{"compound": "1:2 ordered perovskite Ba3MgTa2O9", "system": "point defect Mo_Ta, 1/6 substitution", "method": "DFT-r2SCAN", "M_tot per cell [μ_B]": 1}
{"compound": "trigonal Mg2SiO4", "space_group": "P-3m1", "system": "point defect Ni_Si, 1/6 substitution", "method": "DFT-PBEsol", "M_tot per cell [μ_B]": 4, "maximum local spin moment [μ_B]": 1.913}
{"compound": "MgV2O2F6", "space_group": "C2", "system": "neutral F interstitial, 33-atom cell", "method": "SOGGA", "M_tot per cell [μ_B]": 5.001, "maximum local spin moment [μ_B]": 0.957}
{"compound": "orthorhombic strontium calcium hafnium oxide SrCaHf2O6", "space_group": "Imm2", "system": "point defect In_Hf, 1/6 substitution", "method": "DFT-r2SCAN", "M_tot per cell [μ_B]": 1, "maximum local spin moment [μ_B]": 0.143}
{"compound": "MgSeO4", "space_group": "Pnma", "system": "H substituting for O (site 3 of 3), 1 in 32", "method": "DD-RSH-CAM", "M_tot per cell [μ_B]": 1, "maximum local spin moment [μ_B]": 0.363}
{"compound": "orthorhombic calcium manganese nitride Ca3MnN3", "space_group": "Cmcm", "system": "point defect O_N (5-fold site), 1/12 substitution", "method": "DFT-PBEsol", "M_tot per cell [μ_B]": 1, "maximum local spin moment [μ_B]": 2.000}
{"compound": "CsBe2I5", "space_group": "C2", "system": "neutral Cs vacancy, 32-atom cell", "method": "AM05", "remark": "doubtful: the moment doesn't fit the electron count, so bands are partly filled on this k-mesh", "M_tot per cell [μ_B]": 0.862, "maximum local spin moment [μ_B]": 0.070}
{"compound": "orthorhombic ScPoBr", "space_group": "Pmmn", "system": "neutral point defect Po_Sc, simulation box of 24 atoms", "method": "rVV10", "remark": "doubtful", "M_tot per cell [μ_B]": 0.333, "maximum local spin moment [μ_B]": 0.102}